B3LYP-D4/C-PCM with 12 explicit outer waters predicts that [Hf(C2O4)2(OH)(H2O)2]⁻ in aqueous solution (pentagonal bipyramidal, singlet, ligand bound by 4 carboxyl O; ligand, in any protonation state: oxalate) has a mean Hf–O_carboxyl distance of 2.188 Å, an average Hf–O distance to the hydroxo ligands of 2.015 Å, an average Hf–O distance to the coordinated water molecules of 2.228 Å, a number of H-bonds donated to outer-shell waters of 5 and a number of H-bonds accepted by the solute from the outer waters of 8.